- rhombohedral CdC₂Br₂ in R-3m: r2SCAN+D4 magnetic moment 0.00 μB per atom
- rhombohedral sodium osmium molybdenum oxide Na₃Os₃Mo₅O₂₄ in R3: r2SCAN+U (remark: the magnetic order is undecided) magnetic moment 0.03 μB per atom
- orthorhombic Ag₂InSbO₆ in Ibca: r2SCAN+rVV10 magnetic moment 0.00 μB per atom
- monoclinic cobalt palladium zirconium oxide CoPdZrO₆ in P2₁/c: r2SCAN+U magnetic moment 0.00 μB per atom
- trigonal Ca₃Mg₂As₂S₂ in P-3m1: r²SCAN magnetic moment 0.00 μB per atom
- Mn2Fe3NiGe2 in P-4m2: r²SCAN magnetic moment 0.26 μB per atom
- tetragonal strontium vanadium nitride SrV₄N₄ in I4/m: r²SCAN magnetic moment 0.00 μB per atom
- Cu2MgO4 in Imma: r2SCAN+U magnetic moment 0.56 μB per atom
- rhombohedral magnesium vanadium oxide Mg₇VO₈ in R-3m: r2SCAN+U magnetic moment 0.00 μB per atom
- tetragonal ytterbium scandium aluminum silicide YbScAlSi₂ in P4₂/mnm: r²SCAN magnetic moment 0.00 μB per atom
- cubic Cs-Au compound CsAu in P2₁3: r²SCAN magnetic moment 0.00 μB per atom
- tetragonal strontium nickel nitride SrNi₂N₂ in I4₁/amd: r²SCAN magnetic moment 0.00 μB per atom
- orthorhombic PtOF₂ in Pbcn: r2SCAN+rVV10 magnetic moment 0.00 μB per atom
- In2S3 in Cc: r2SCAN+rVV10 magnetic moment 0.00 μB per atom
- Ag2IrWO6 in P-1: r²SCAN (remark: the magnetic order is undecided) magnetic moment 0.01 μB per atom
- tetragonal chromium germanide Cr₅Ge in I4/mmm: r²SCAN magnetic moment 0.33 μB per atom
- Cu3Nb2N3S in P3m1: r2SCAN+rVV10 magnetic moment 0.00 μB per atom
- rhombohedral Sr₂AsI in R-3m: r²SCAN magnetic moment 0.00 μB per atom
- Hf2V5Ni3 in Pmma: r²SCAN (remark: the magnetic order is undecided) magnetic moment 0.09 μB per atom
- triclinic barium yttrium magnesium carbide BaY₂Mg₂C₃ in P-1: r²SCAN (remark: the magnetic order is undecided) magnetic moment 0.02 μB per atom
- orthorhombic cesium mercury sulfide Cs₂HgS₂ in Cmmm: r2SCAN+rVV10 magnetic moment 0.00 μB per atom
- Cu5Si3 in P-3m1: r²SCAN magnetic moment 0.00 μB per atom
- triclinic thulium iron vanadium oxide Tm₄FeVO₁₀ in P1: r2SCAN+U (remark: 4f moments left out) magnetic moment 0.00 μB per atom
- Cu2PtRuO5 in P2/m: r²SCAN (remark: the magnetic order is undecided) magnetic moment 0.01 μB per atom
- orthorhombic cobalt vanadium oxide Co₂V₂O₇ in Fdd2: r2SCAN+U (remark: the magnetic order is undecided) magnetic moment 0.00 μB per atom
- trigonal bismuth selenide Bi₄Se₅ in P-3m1: r2SCAN+rVV10 magnetic moment 0.00 μB per atom
- monoclinic palladium indium fluoride Pd₂InF₇ in P2₁/c: r²SCAN magnetic moment 0.00 μB per atom
- Bi2ZrSnS6 in R-3m: r2SCAN+rVV10 magnetic moment 0.00 μB per atom
- monoclinic lanthanum copper indium oxide LaCu₂InO₅ in P2₁/m: r²SCAN magnetic moment 0.00 μB per atom
- tetragonal copper phosphide Cu₃P in I-4: r2SCAN+rVV10 magnetic moment 0.00 μB per atom
- rhombohedral yttrium zirconium oxide Y₃ZrO₆ in R-3: r²SCAN magnetic moment 0.00 μB per atom
- monoclinic hafnium nickel nitride HfNi₂N in P2₁/c: r²SCAN (remark: the magnetic order is undecided) magnetic moment 0.26 μB per atom